First-principles data

TM run on V2AgO6 in P-1 finished: magnetic moment = 0.11 μB/atom
DFT-LDA run on CoPd4Ni2Cu in P4mm (remark: doubtful: the k-mesh, or the interpolation on it, may be too coarse) finished: magnetic moment = 0.54 μB/atom
hybrid DFT (HSE06) run on Sc2CoIn in P4/mmm (remark: doubtful) finished: magnetic moment = 0.27 μB/atom
DFT (r2SCAN) run on Tm2O2Se in P-3m1 finished: magnetic moment = 0.79 μB/atom